Computed values

methyl-terminated amorphous SiO₂ with residual OH (2.8 Si-CH₃ and 1.4 OH per nm²), a model of SiOCH, reaction O-[C3H9Si]* + SiH2(NEt2)2 → O-SiH2(NEt2)* + [C3H9Si]NEt2 (SiH2(NEt2)2 = bis(diethylamino)silane) at a full inhibitor layer of (dimethylamino)trimethylsilane (bound by SiMe3(NMe2) + H* → SiC3H9* + C2H7N; 0.7 per nm²), A = 1.45 nm² per cell; ωB97M-V//r2SCAN+rVV10 (remark: not checked against measurements; an unconfirmed saddle; one patch of a glass that a learned potential made; the slab may have a lower form); saddle-point energy relative to the isolated reactants: 0.87 eV; activation energy Ea referenced to the adsorbed state: 1.73 eV